Formula, Space group, System, Functional, Result, expt.
Ag2CuSn, Pmm2, +3% biaxial strain in the (010) plane, PBE+D3, mean atomic volume 18.0 Å3/atom, -
Zr2TiN, "P63/mmc, #194", -, MACE-MPA-0 (machine-learned potential), elastic modulus C44 11.63 GPa, -
full-Heusler Co2MnSi, -, -, PBE, average electron speed at the Fermi level 5.290 10⁵ m/s; largest on-site spin moment 2.855 μ_B, "ordered moment = 3.57 μB (Heusler, for Mn)"
Sc2InAlN4, "Cmmm, #65", -, GW (G₀W₀@PBE), calculated bandgap energy 1.79 eV, -
YScO3, P2/m, -, PBE, D_calc 4.785 g/cm^3; mean nearest-neighbour (NN) spacing 2.150 angstrom; lattice parameter a 5.802 angstrom; length of lattice vector b 3.587 angstrom; lattice parameter c 6.067 angstrom; interaxial angle β in the conventional cell 91.57 deg, "YScO3 (perovskite, Pnma): density = 4.931 g/cm³ (from unit-cell volume)"
YMg3Si2, P6/mmm, at 0.5 GPa, PBE, mean atomic volume 20.6 Å3/atom, -
Mg2SnGeO6, "Cm, #8", under biaxial strain of -1% in the (100) plane, rigid-ion Morse (force field), E_strain 1.519 meV atom⁻¹; average in-plane stress (tensile positive) -2.045 GPa, -
Ta3NbC2N2, "P3m1, #156", -1% strain applied along the [0001] axis, PBE, mean atomic volume 13.6 Å3/atom, -